Simulation summary

r2SCAN meta-GGA run on Na4Ce3SnS8 in R-3m finished: ΔE_f = -1.8 eV per atom
r2SCAN meta-GGA run on CrNi12In3 in P4/mmm finished: ΔE_f = 0.0 eV per atom
r²SCAN+rVV10 run on TlHgBr3 in P21/m finished: ΔE_f = -0.7 eV per atom
r2SCAN meta-GGA run on RhZn3Ga in P213 finished: ΔE_f = -0.3 eV per atom
r2SCAN meta-GGA run on Ba3Mg4Ag2 in C2/m finished: ΔE_f = -0.1 eV per atom
r²SCAN+U run on Tl2InPuBr6 in P21/c finished: ΔE_f = -1.3 eV per atom
r2SCAN meta-GGA run on Sc2CuIn8 in P4/mmm finished: ΔE_f = -0.3 eV per atom
r²SCAN+U run on Ac3Cu2MnO9 in P-3m1 finished: ΔE_f = -2.6 eV per atom
r2SCAN meta-GGA run on Na2LiBO3 in C2 finished: ΔE_f = -2.2 eV per atom
r2SCAN meta-GGA run on CaLuAgS3 in C2/m finished: ΔE_f = -1.8 eV per atom
r2SCAN meta-GGA run on Cs3PaU2O9 in P-3m1 finished: ΔE_f = -3.2 eV per atom
r²SCAN+U run on Cr4Si2O7Cl2 in Pc finished: ΔE_f = -2.3 eV per atom
r²SCAN+U run on CePaV2O8 in C2 finished: ΔE_f = -3.2 eV per atom
r²SCAN+U+rVV10 run on Ca3VI8 in R-3m finished: ΔE_f = -1.6 eV per atom
r2SCAN meta-GGA run on YAu2Al3 in P6/mmm finished: ΔE_f = -0.7 eV per atom
r2SCAN meta-GGA run on Mg3Pt4Ga4 in Immm finished: ΔE_f = -0.7 eV per atom